Calculated properties

FeB4 (Pnnm, no. 58), (010) surface plane, 5.3 Å thick film by PBEsol (remark: doubtful) => density of states within about 0.2 eV of the Fermi level 0.485 states/eV per atom
InZn2Sc3O8 (Cm, no. 8), neutral vacant oxygen site (VO) (site 5 of 8), supercell of 28 atoms by PBEsol => mean outward shift of the defect site's first shell of neighbours -0.072 Å, largest shift of a host atom 0.302 Å
orthorhombic WTe2 by LDA => density of states within about 0.4 eV of the Fermi level 0.305 states/eV per atom
ZrTa3C4 (Pm-3m) by AM05 (remark: doubtful) => density of states within about 0.4 eV of the Fermi level 0.317 states/eV per atom
CdZn3Mg2O6 (Cm, no. 8) by SevenNet-l3i5 (machine-learned potential) => energy of formation -1.75 eV per atom
AlIn2As2Sb (Imm2, no. 44), (100) surface plane, 8.7 Å thick film by PBE+D3 => ionization potential 4.84 eV
SnPb4S2Te3 (C2/m, no. 12), neutral sulfur-on-tellurium antisite defect (STe) (site 1 of 2), relative to the pure elements, supercell of 30 atoms by SCAN (remark: doubtful: it includes the strain energy of another functional's geometry) => defect formation energy -0.47 eV
Al6PAs5 (Pm, no. 6), neutral arsenic-on-aluminum antisite defect (AsAl) (site 5 of 6), supercell of 24 atoms by PBEsol => net spin moment of the cell 0.009 μB, largest spin moment on one atom 0.001 μB
ordered In0.5Ga0.5S (P-6m2, no. 187) by PBE+D3(BJ) => lattice constant a 3.733 Å, lattice constant c 15.83 Å
Zr3CN (R3c, no. 161) by PBE => density of states within about 0.4 eV of the Fermi level 0.613 states/eV per atom
3R-MoS2, freestanding sheet, 2-layer stack by PET-MAD-S 1.6+D3(BJ) (machine-learned potential) => cleavage energy 0.49 J/m²
ordered RuGe0.5Si0.5 (P21, no. 4), substitutional cobalt on the ruthenium site (CoRu) (next to 3 Ge, 6 Ru and 4 Si), substituted fraction x = 1/16 by PBE => lattice constant a 4.798 Å, lattice constant b 4.805 Å, lattice constant c 4.807 Å, mean distance from the doped site to its 13 nearest neighbours 2.717 Å, change in volume per atom -0.785 %